First-principles data

At the rev-vdW-DF2 on r²SCAN+rVV10 geometries level, one H2O molecule in methyl-terminated OSG (SiCOH) with Me/Si ≈ 0.67 (Si27C18O45H54 cell) (one amorphous cell, at the diffusion path's bottleneck, nearest atom 2.19 Å from its center in the gas-free matrix, minimum penetrant–matrix distance H–H 2.23 Å) (remark: not checked against measurements; the glass is a bond-switching model; a lower path may be missing; the top is approximate, as no saddle converged) shows a gas permeation barrier, taken as the maximum insertion energy along the easiest path through the glass with respect to the free gas of -0.20 eV and a diffusion barrier (highest point on the lowest-barrier path through the glass, relative to the lowest-energy site) of 0.23 eV. According to r²SCAN+rVV10, one NO molecule in fluorosilicate glass (SiOF) with 7 atomic percent fluorine (model composition Si36F8O68) (one amorphous cell, at its Si8O8 ring bottleneck, nearest atom 2.41 Å from the center in the gas-free matrix, minimum penetrant–matrix distance N–O 2.66 Å) (remark: not checked against measurements; the glass is a bond-switching model; the search can miss sites where the gas takes an electron or reacts) has a gas permeation barrier, taken as the maximum insertion energy along the easiest path through the glass with respect to the free gas of 0.12 eV, a diffusion barrier (highest point on the lowest-barrier path through the glass, relative to the lowest-energy site) of 0.43 eV and a ZPE correction to the permeation barrier of 0.04 eV. According to r²SCAN+rVV10, one CO2 molecule in amorphous organosilica (SiCOH) with a quarter of its siloxane linkages replaced by Si-CH2-Si (represented by Si32C16O48H32) (bottleneck site of one cell, centred 1.58 Å from the nearest atom of the original gas-free glass, encircled by 8 Si, 2 C and 6 O ring atoms, nearest contact oxygen to hydrogen at 2.32 Å) (remark: not checked against measurements; the glass is a bond-switching model) has a gas permeation barrier, taken as the maximum insertion energy along the easiest path through the glass with respect to the free gas of 0.34 eV, a diffusion barrier (highest point on the lowest-barrier path through the glass, relative to the lowest-energy site) of 0.78 eV and a ZPE correction to the permeation barrier of 0.03 eV. At the rev-vdW-DF2 on r²SCAN+rVV10 geometries level, one H2 molecule in hydrogenated amorphous silicon carbonitride (SiCN:H) with 21% H (modelled as Si46N32C26H28) (at one cell's bottleneck, in a ring of 11 Si, 5 C and 6 N atoms, centred 1.87 Å from the nearest atom of the undisturbed glass, closest contact H to H 1.88 Å) (remark: not checked against measurements; the glass is a bond-switching model; for the intact gas, which may also react with the glass) shows a gas permeation barrier, taken as the maximum insertion energy along the easiest path through the glass with respect to the free gas of 0.26 eV and a diffusion barrier (highest point on the lowest-barrier path through the glass, relative to the lowest-energy site) of 0.43 eV. At the r²SCAN on r²SCAN+rVV10 geometries level, one Kr atom in hydrogen-free a-SiOC containing 9 at.% carbon (Si42C10O64 cell) (in the ring of 12 Si, 1 C and 11 O forming one cell's limiting constriction, whose centre lies 2.78 Å from the nearest atom of the undistorted network, shortest contact 2.90 Å for Kr···O) (remark: not checked against measurements; the glass is a bond-switching model) shows a gas permeation barrier, taken as the maximum insertion energy along the easiest path through the glass with respect to the free gas of 0.30 eV and a diffusion barrier (highest point on the lowest-barrier path through the glass, relative to the lowest-energy site) of 0.39 eV. According to rev-vdW-DF2 on r²SCAN+rVV10 geometries, one NH3 molecule in amorphous sp²-BN (bottleneck of one cell, ring atoms: 8 B and 8 N, center to nearest atom of unperturbed glass: 1.71 Å, shortest contact: 1.95 Å for H–B) (remark: not checked against measurements; the glass is a bond-switching model; for the intact gas, which may also react with the glass; a lower path may be missing) has a gas permeation barrier, taken as the maximum insertion energy along the easiest path through the glass with respect to the free gas of 2.34 eV and a diffusion barrier (highest point on the lowest-barrier path through the glass, relative to the lowest-energy site) of 5.12 eV. According to PBE0-D3(BJ) on r²SCAN+rVV10 geometries, one N2 molecule in non-crystalline SiCN hydrogenated to 39 at.% H (cell formula Si36N22C28H54) (bottleneck of one supercell, Si12C5N7 ring, centered 1.42 Å from the nearest atom of the pristine host, shortest guest–host distance 2.06 Å for N···H) (remark: not checked against measurements; the glass is a bond-switching model) has a gas permeation barrier, taken as the maximum insertion energy along the easiest path through the glass with respect to the free gas of 1.39 eV and a diffusion barrier (highest point on the lowest-barrier path through the glass, relative to the lowest-energy site) of 1.70 eV. At the PBE0-D3(BJ) on r²SCAN+rVV10 geometries level, one CH4 molecule in Si4O5N2 glass (in the ring of 6 Si, 1 N and 5 O forming one cell's limiting constriction, whose centre lies 2.07 Å from the nearest atom of the undistorted network, shortest contact 1.82 Å for H···O) (remark: not checked against measurements; a learned potential made the glass) shows a gas permeation barrier, taken as the maximum insertion energy along the easiest path through the glass with respect to the free gas of 3.20 eV and a diffusion barrier (highest point on the lowest-barrier path through the glass, relative to the lowest-energy site) of 3.21 eV. At the r²SCAN+rVV10 level, one Xe atom in amorphous C96H54 (a-C:H, [H] = 36 at.%) (at the bottleneck of one cell, 17-membered C ring, centered 1.47 Å from the nearest atom of the unperturbed glass, shortest contact Xe–H 2.27 Å) (remark: not checked against measurements; the glass is a bond-switching model) shows a gas permeation barrier, taken as the maximum insertion energy along the easiest path through the glass with respect to the free gas of 4.52 eV, a diffusion barrier (highest point on the lowest-barrier path through the glass, relative to the lowest-energy site) of 4.01 eV and a ZPE correction to the permeation barrier of 0.02 eV. At the r²SCAN on r²SCAN+rVV10 geometries level, one CO2 molecule in BPSG with an atomic ratio B:P:Si = 3:2:14 (modeled as Si28B6P4O75) (bottleneck in one amorphous cell, ringed by 6 Si, 2 B and 8 O atoms, centred 2.46 Å from the closest atom of the unperturbed matrix, shortest contact d(O–O) = 2.51 Å) (remark: not checked against measurements; the glass is a bond-switching model) shows a gas permeation barrier, taken as the maximum insertion energy along the easiest path through the glass with respect to the free gas of 1.13 eV and a diffusion barrier (highest point on the lowest-barrier path through the glass, relative to the lowest-energy site) of 1.31 eV. At the r²SCAN on r²SCAN+rVV10 geometries level, one Ar atom in amorphous SiN:H network in which H makes up 20% of the atoms (Si44N62H26 cell) (at the bottleneck of one cell, in a ring of 7 Si and 7 N atoms, centered 1.12 Å from the nearest atom of the unperturbed glass, shortest contact Ar–H 2.01 Å) (remark: not checked against measurements; the glass is a bond-switching model) shows a gas permeation barrier, taken as the maximum insertion energy along the easiest path through the glass with respect to the free gas of 5.50 eV and a diffusion barrier (highest point on the lowest-barrier path through the glass, relative to the lowest-energy site) of 4.83 eV. At the rev-vdW-DF2 on r²SCAN+rVV10 geometries level, one Ne atom in hydrogenated amorphous silicon, with 10% H (modelled as H12Si108) (at one cell's bottleneck, in a ring of 8 Si atoms, centred 1.15 Å from the nearest atom of the undisturbed glass, closest contact Ne to H 2.02 Å) (remark: not checked against measurements; a learned potential made the glass; the top is approximate, as no saddle converged) shows a gas permeation barrier, taken as the maximum insertion energy along the easiest path through the glass with respect to the free gas of 2.21 eV and a diffusion barrier (highest point on the lowest-barrier path through the glass, relative to the lowest-energy site) of 2.32 eV. According to rev-vdW-DF2 on r²SCAN+rVV10 geometries, one NH3 molecule in a-SiO2 with a low mass density (one amorphous cell, at its Si9O9 ring bottleneck, nearest atom 2.58 Å from the center in the gas-free matrix, minimum penetrant–matrix distance H–O 2.24 Å) (remark: not checked against measurements; the glass is a bond-switching model) has a gas permeation barrier, taken as the maximum insertion energy along the easiest path through the glass with respect to the free gas of -0.09 eV and a diffusion barrier (highest point on the lowest-barrier path through the glass, relative to the lowest-energy site) of 0.64 eV. According to r²SCAN on r²SCAN+rVV10 geometries, one He atom in phosphorus-doped oxide (PSG) with 1 P per 8 Si (Si32P4O74 cell) (in the ring of 12 Si, 1 P and 13 O forming one cell's limiting constriction, whose centre lies 2.22 Å from the nearest atom of the undistorted network, shortest contact 2.33 Å for He···O) (remark: not checked against measurements; the glass is a bond-switching model) has a gas permeation barrier, taken as the maximum insertion energy along the easiest path through the glass with respect to the free gas of 0.25 eV and a diffusion barrier (highest point on the lowest-barrier path through the glass, relative to the lowest-energy site) of 0.25 eV. At the r²SCAN on r²SCAN+rVV10 geometries level, one Ar atom in SiOCN (amorphous, 11 at% H, model formula Si40O40N18C10H14) (at the bottleneck of one simulation cell, in a ring of 8 Si, 1 C, 2 N and 5 O atoms, centered 2.12 Å from the nearest atom of the unperturbed glass, shortest contact Ar–H 2.34 Å) (remark: not checked against measurements; the glass is a bond-switching model) shows a gas permeation barrier, taken as the maximum insertion energy along the easiest path through the glass with respect to the free gas of 0.70 eV and a diffusion barrier (highest point on the lowest-barrier path through the glass, relative to the lowest-energy site) of 0.75 eV. According to r²SCAN on r²SCAN+rVV10 geometries, one NO molecule in organosilicate glass (SiCOH) with CH3/Si = 1/3 (Si30C10O55H30 model) (diffusion bottleneck in a single cell, its center 2.06 Å from the closest atom of the guest-free glass, closest contact d(N–H) = 2.42 Å) (remark: not checked against measurements; the glass is a bond-switching model; the search can miss sites where the gas takes an electron or reacts; the gas only turns or shifts at the saddle; the top is approximate, as no saddle converged) has a gas permeation barrier, taken as the maximum insertion energy along the easiest path through the glass with respect to the free gas of 0.38 eV and a diffusion barrier (highest point on the lowest-barrier path through the glass, relative to the lowest-energy site) of 0.47 eV. According to rev-vdW-DF2 on r²SCAN+rVV10 geometries, one NH3 molecule in organosilicate glass (SiCOH) with one methyl group to each Si (modelled as Si22C22O33H66) (at one cell's bottleneck, centred 2.1 Å from the nearest atom of the undisturbed glass, closest contact H to H 2.14 Å) (remark: not checked against measurements; the glass is a bond-switching model; the gas only turns or shifts at the saddle; one of the path's saddles is unconfirmed, so the barrier may be too low; a lower path may be missing) has a gas permeation barrier, taken as the maximum insertion energy along the easiest path through the glass with respect to the free gas of 0.05 eV and a diffusion barrier (highest point on the lowest-barrier path through the glass, relative to the lowest-energy site) of 0.43 eV. At the r²SCAN on r²SCAN+rVV10 geometries level, one H2 molecule in HfO2 glass (one amorphous cell, at its Hf4O4 ring bottleneck, nearest atom 1.8 Å from the center in the gas-free matrix, minimum penetrant–matrix distance H–O 1.74 Å) (remark: not checked against measurements; a learned potential made the glass; for the intact gas, which may also react with the glass) shows a gas permeation barrier, taken as the maximum insertion energy along the easiest path through the glass with respect to the free gas of 1.68 eV and a diffusion barrier (highest point on the lowest-barrier path through the glass, relative to the lowest-energy site) of 1.59 eV. At the PBE0-D3(BJ) on r²SCAN+rVV10 geometries level, one NO molecule in amorphous hydrogenated silicon carbide (a-SiC:H) containing 42 at.% hydrogen (Si40C44H60 model) (at the bottleneck of one cell, in a ring of 9 Si and 9 C atoms, centered 1.74 Å from the nearest atom of the unperturbed glass, shortest contact O–H 1.89 Å) (remark: not checked against measurements; the glass is a bond-switching model; the search can miss sites where the gas takes an electron or reacts; for the intact gas, which may also react with the glass; the gas is partly an ion, which semilocal DFT favours; the barrier is only a lower bound for its path; a lower path may be missing) shows a gas permeation barrier, taken as the maximum insertion energy along the easiest path through the glass with respect to the free gas of 1.44 eV and a diffusion barrier (highest point on the lowest-barrier path through the glass, relative to the lowest-energy site) of 1.54 eV. According to r²SCAN on r²SCAN+rVV10 geometries, one Kr atom in amorphous SiBCN with 8% H (modelled as Si28B24N54C8H10) (at one cell's bottleneck, in a ring of 5 Si, 4 B, 1 C and 8 N atoms, centred 1.68 Å from the nearest atom of the undisturbed glass, closest contact Kr to H 1.94 Å) (remark: not checked against measurements; the glass is a bond-switching model) has a gas permeation barrier, taken as the maximum insertion energy along the easiest path through the glass with respect to the free gas of 1.41 eV and a diffusion barrier (highest point on the lowest-barrier path through the glass, relative to the lowest-energy site) of 1.40 eV. According to rev-vdW-DF2 on r²SCAN+rVV10 geometries, one H2O molecule in HfSiO4 glass (in the ring of 2 Hf, 5 Si and 7 O forming one cell's limiting constriction, whose centre lies 1.82 Å from the nearest atom of the undistorted network, shortest contact 1.77 Å for H···O) (remark: not checked against measurements; a learned potential made the glass; for the intact gas, which may also react with the glass) has a gas permeation barrier, taken as the maximum insertion energy along the easiest path through the glass with respect to the free gas of 0.31 eV and a diffusion barrier (highest point on the lowest-barrier path through the glass, relative to the lowest-energy site) of 1.58 eV. According to r²SCAN+rVV10, one H2 molecule in Si2N2O glass (remark: not checked against measurements; a learned potential made the glass) has a 5-cell median of the bottleneck energy on the easiest permeation path through the glass, relative to the permeant in vacuum of 1.17 eV, a gas permeation activation barrier with zero-point vibrational energy (free gas to the highest point on the easiest path through the amorphous matrix, median for 5 cells) of 1.36 eV, a median diffusion barrier over 5 cells (highest point on the lowest-barrier path through the glass, relative to the lowest-energy site) of 1.25 eV and a zero-point-corrected migration barrier (maximum along the most favorable pathway through the glass, referenced to the deepest site, median of 5 simulation cells) of 1.37 eV.